Simulation summary

Compound & Symmetry & Case & Method & Remark & Substitution energy E_sub [eV] \\
\hline
fergusonite gadolinium orthotantalate & C2/c, no. 15 & point defect Cd_Gd, 1 in 4 & DFT-HSE06 & doubtful: it includes the strain energy of another functional's geometry & 9.61 \\